Computed values

When an O vacancy near the interface of orthorhombic Hf0.5Zr0.5O2(100) on amorphous SiO2 (4.6 Å into the amorphous SiO2 from interface 2, at a site bonded to 2 Si) is calculated with TASK (remark: one site in one model; a metastable level in HSE06; not converged with the cell's size; the same calculation in HSE06 missed its lab check), the Fermi energy, from the orthorhombic Hf0.5Zr0.5O2 VBM, at which charge states +2 and +1 are equally stable is 3.34 eV.